First-principles data

| formula | space group | theory | result |
|---|---|---|---|
| La2TaIr3 | R-3m | r2SCAN | ρλ along the worst axis 13.4 ×10⁻¹⁶ Ω m² |
| Zr3VFe4 | P4/mmm | r2SCAN | ρλ along the worst axis 14.4 ×10⁻¹⁶ Ω m²; spin polarization of the current 39 % |
| TlSe-type In0.5Ga0.5Se | - | r²SCAN+rVV10 | ρλ along the worst axis 912 ×10⁻¹⁶ Ω m² |
| BaSn2 | P63/mmc | r2SCAN | ρλ along the worst axis 272 ×10⁻¹⁶ Ω m² |
| Sc2IrZn16 | R3m | r2SCAN | ρλ along the worst axis 22.5 ×10⁻¹⁶ Ω m² |
| Sr2CoRhIn4 | Amm2 | r2SCAN | ρλ along the worst axis 26.2 ×10⁻¹⁶ Ω m²; spin polarization of the current 15 % |
| Hf2AuGa2 | P4/mbm | r2SCAN | ρλ along the worst axis 61.4 ×10⁻¹⁶ Ω m² |
| Sr5LaTe6 | C2/m | r²SCAN+rVV10 | ρλ along the worst axis 54.4 ×10⁻¹⁶ Ω m² |
| Sc2MgRh5Si2 | P4/mbm | r2SCAN | ρλ along the worst axis 86.7 ×10⁻¹⁶ Ω m² |
| ordered Zr1.5Ti0.5Sb | Immm | r2SCAN | ρλ along the worst axis 39.1 ×10⁻¹⁶ Ω m² |
| Ba8Pd3Pt | R-3m | r²SCAN+rVV10 | ρλ along the worst axis 42.7 ×10⁻¹⁶ Ω m² |
| TaNb2Rh3 | P4/mmm | r2SCAN | ρλ along the worst axis 8.19 ×10⁻¹⁶ Ω m² |